Computed values

orthorhombic Hf3WCo2Ge3 (space group Amm2, orthorhombic)
functional: AM05
remark: doubtful: it includes the strain energy of another functional's geometry
E_form: -0.6 eV per atom